With r²SCAN, we obtain for AlPO4 (P21) an average atomic basin volume of aluminum from Bader analysis of 3.5 Å³, an average atomic basin volume of phosphorus from Bader analysis of 2.6 Å³ and an average atomic basin volume of oxygen from Bader analysis of 19.2 Å³.
With r²SCAN, we obtain for stillwellite-type LaSiBO5 (P3121) an average atomic basin volume of lanthanum from Bader analysis of 17.9 Å³, an average atomic basin volume of silicon from Bader analysis of 2.8 Å³, an average atomic basin volume of boron from Bader analysis of 1.1 Å³ and an average atomic basin volume of oxygen from Bader analysis of 14.0 Å³.
Calculations on CuC3N3H4Cl (P-1) with r²SCAN+rVV10 yield an average atomic basin volume of copper from Bader analysis of 13.5 Å³, an average atomic basin volume of carbon from Bader analysis of 8.4 Å³, an average atomic basin volume of nitrogen from Bader analysis of 11.9 Å³, an average atomic basin volume of hydrogen from Bader analysis of 5.4 Å³ and an average atomic basin volume of chlorine from Bader analysis of 30.1 Å³.
With r²SCAN, we obtain for MoNb4Ba7O20 (P3m1) an average atomic basin volume of barium from Bader analysis of 22.7 Å³, an average atomic basin volume of niobium from Bader analysis of 9.7 Å³, an average atomic basin volume of molybdenum from Bader analysis of 10.7 Å³ and an average atomic basin volume of oxygen from Bader analysis of 14.4 Å³.
Calculations on La2Ir3PdAl4 (P-4m2) with r²SCAN yield an average atomic basin volume of lanthanum from Bader analysis of 20.8 Å³, an average atomic basin volume of iridium from Bader analysis of 32.3 Å³, an average atomic basin volume of palladium from Bader analysis of 22.8 Å³ and an average atomic basin volume of aluminum from Bader analysis of 7.2 Å³.
Calculations on BiSb3Te6 (Cm) with r²SCAN+rVV10 yield an average atomic basin volume of bismuth from Bader analysis of 26.9 Å³, an average atomic basin volume of antimony from Bader analysis of 25.9 Å³ and an average atomic basin volume of tellurium from Bader analysis of 38.2 Å³.
Calculations on Sc2BiNa3Se6 (C2/m) with r²SCAN yield an average atomic basin volume of sodium from Bader analysis of 9.7 Å³, an average atomic basin volume of bismuth from Bader analysis of 22.6 Å³, an average atomic basin volume of scandium from Bader analysis of 11.0 Å³ and an average atomic basin volume of selenium from Bader analysis of 36.4 Å³.
With r²SCAN, we obtain for ordered Ba0.5Ca0.5IrN (P-4m2) an average atomic basin volume of barium from Bader analysis of 24.2 Å³, an average atomic basin volume of calcium from Bader analysis of 12.2 Å³, an average atomic basin volume of iridium from Bader analysis of 25.2 Å³ and an average atomic basin volume of nitrogen from Bader analysis of 12.2 Å³.
With r²SCAN, we obtain for IrCuIn4 (I4/mcm) an average atomic basin volume of iridium from Bader analysis of 22.2 Å³, an average atomic basin volume of copper from Bader analysis of 14.8 Å³ and an average atomic basin volume of indium from Bader analysis of 20.8 Å³.
Calculations on AcPS (Pnma) with r²SCAN+rVV10 yield an average atomic basin volume of actinium from Bader analysis of 23.6 Å³, an average atomic basin volume of phosphorus from Bader analysis of 24.4 Å³ and an average atomic basin volume of sulfur from Bader analysis of 28.0 Å³.
With r²SCAN+U, we obtain for orthorhombic CrLuO3 an average atomic basin volume of lutetium from Bader analysis of 11.4 Å³, an average atomic basin volume of chromium from Bader analysis of 7.4 Å³ and an average atomic basin volume of oxygen from Bader analysis of 11.5 Å³.
Calculations on OsNa2F6 (P-31m) with r²SCAN yield an average atomic basin volume of sodium from Bader analysis of 8.1 Å³, an average atomic basin volume of osmium from Bader analysis of 12.2 Å³ and an average atomic basin volume of fluorine from Bader analysis of 14.9 Å³.
Calculations on Sc2RuAg (Fm-3m) with r²SCAN yield an average atomic basin volume of scandium from Bader analysis of 10.9 Å³, an average atomic basin volume of ruthenium from Bader analysis of 26.8 Å³ and an average atomic basin volume of silver from Bader analysis of 22.8 Å³.
With r²SCAN, we obtain for Ni2GaAl2 (P-3m1) an average atomic basin volume of nickel from Bader analysis of 19.4 Å³, an average atomic basin volume of gallium from Bader analysis of 13.8 Å³ and an average atomic basin volume of aluminum from Bader analysis of 7.6 Å³.
Calculations on In2TlKI8 (I-4m2) with r²SCAN+rVV10 yield an average atomic basin volume of potassium from Bader analysis of 22.6 Å³, an average atomic basin volume of thallium from Bader analysis of 32.1 Å³, an average atomic basin volume of indium from Bader analysis of 21.7 Å³ and an average atomic basin volume of iodine from Bader analysis of 54.7 Å³.
With r²SCAN, we obtain for Fe4ScAs12 (Im-3) an average atomic basin volume of scandium from Bader analysis of 12.2 Å³, an average atomic basin volume of iron from Bader analysis of 11.0 Å³ and an average atomic basin volume of arsenic from Bader analysis of 18.8 Å³.
With r²SCAN+rVV10, we obtain for Cs2BaThSe4 (P2/m) an average atomic basin volume of cesium from Bader analysis of 40.4 Å³, an average atomic basin volume of barium from Bader analysis of 28.0 Å³, an average atomic basin volume of thorium from Bader analysis of 23.0 Å³ and an average atomic basin volume of selenium from Bader analysis of 41.6 Å³.
Calculations on Sc6GeS4 (Cmcm) with r²SCAN yield an average atomic basin volume of scandium from Bader analysis of 12.3 Å³, an average atomic basin volume of germanium from Bader analysis of 34.0 Å³ and an average atomic basin volume of sulfur from Bader analysis of 24.7 Å³.
Calculations on quaternary Heusler GaNiCoMn with r²SCAN yield an average atomic basin volume of manganese from Bader analysis of 10.5 Å³, an average atomic basin volume of cobalt from Bader analysis of 12.2 Å³, an average atomic basin volume of nickel from Bader analysis of 12.5 Å³ and an average atomic basin volume of gallium from Bader analysis of 12.0 Å³.
With r²SCAN, we obtain for Zn2Au4Sc3 (Amm2) an average atomic basin volume of scandium from Bader analysis of 11.1 Å³, an average atomic basin volume of gold from Bader analysis of 25.1 Å³ and an average atomic basin volume of zinc from Bader analysis of 15.8 Å³.
With r²SCAN+U, we obtain for kotoite-type Mn3B2O6 an average atomic basin volume of manganese from Bader analysis of 10.4 Å³, an average atomic basin volume of boron from Bader analysis of 1.4 Å³ and an average atomic basin volume of oxygen from Bader analysis of 13.6 Å³.
Calculations on SnBa5Te6 (C2/m) with r²SCAN+rVV10 yield an average atomic basin volume of barium from Bader analysis of 29.5 Å³, an average atomic basin volume of tin from Bader analysis of 28.7 Å³ and an average atomic basin volume of tellurium from Bader analysis of 53.3 Å³.
With r²SCAN, we obtain for AlRu3Sc4 (P4/mmm) an average atomic basin volume of scandium from Bader analysis of 10.5 Å³, an average atomic basin volume of ruthenium from Bader analysis of 24.5 Å³ and an average atomic basin volume of aluminum from Bader analysis of 20.8 Å³.
With r²SCAN, we obtain for BiAu2Ag2 (C2/m) an average atomic basin volume of silver from Bader analysis of 17.4 Å³, an average atomic basin volume of gold from Bader analysis of 21.1 Å³ and an average atomic basin volume of bismuth from Bader analysis of 22.0 Å³.